Computed values

We ran hybrid DFT (HSE06) on BaCuCrSe3 (P21/m) and found that its theoretical band gap is 1.07 eV.
We ran hybrid DFT (HSE06) on monoclinic Ag2Cr2RhS6 (C2/m) and found that its theoretical band gap is 0.00 eV.
When C14H14MnN10 (P-1) is calculated with hybrid DFT (HSE06), the theoretical band gap is 2.33 eV.
When CmCd3P3 (P63/mmc) is calculated with hybrid DFT (HSE06), the theoretical band gap is 1.15 eV.